Simulation summary

## HfPdSi (Pnma), Sc_Hf, 1 in 8
r²SCAN results
lattice parameter a: 6.574 Å
cell length b: 3.875 Å
c lattice constant: 7.571 Å
average bond length at the dopant site (15 nearest neighbors): 3.046 Å
relative variation of the volume per atom: 0.311 %